Simulation summary

| formula | symmetry | case | theory | lattice constant a [Å] | lattice constant b [Å] | lattice constant c [Å] | density [g/cm³] | mean distance to the nearest neighbour [Å] | shortest distance from Rh to its first shell of neighbours [Å] |
|---|---|---|---|---|---|---|---|---|---|
| orthorhombic RhZnScO4 | Imma | +1.5% (100) biaxial strain | DFT-r2SCAN | 6.045 | 6.248 | 8.532 | 5.714 | 2.013 | 2.076 |